Simulation summary

lead oxalate (C2/c), -0.8% biaxial strain parallel to (010) by vdW-DF2 -> calculated direct band gap 2.914 eV
Zn2Cd6Se5Te3 (P3m1) by TPSSh -> calculated direct band gap 0.816 eV